## α-cristobalite SiO2(101) with a single-silanol density of 4.9 nm⁻², reaction La-O-H* + AlMe3 → La-O-AlMe2* + CH4 (next cycle's ligand exchange; following O-H* + LaCp3 → O-La(C5H5)2* + CpH and then O-La(C5H5)2* + H2O → O-La(C5H5)(OH)* + CpH and then O-La(C5H5)(OH)* + H2O → O-La(OH)2* + CpH; the grafted La is bonded to two O and two OH of the surface), simulation box cross-sectional area: 1.63 nm2
r²SCAN+rVV10 results
remark: the starting surface has a lower form; charges from the smooth valence density
Bader charge of the reacting O atom at the transition state: -1.43 e
Bader charge of the reacting H atom at the transition state: 0.43 e
Bader charge of the reacting Al atom at the transition state: 2.34 e
Bader charge of the reacting C atom at the transition state: -0.59 e